Calculated properties

Calculations on GaAs with 33% AlAs, doped with 10^17.55 cm⁻³ Be, grown at 600 °C with anion share 0.42 with VASP (PBEsol with hybrid band edges) yield a log10 of the hole concentration in cm⁻³ of 17.48, an acceptor level above the valence band maximum of 0.0363 eV, a log10 of the number of compensating elementary charges per cm³ of 12.32 and a μ − μ_sat of -0.431 eV.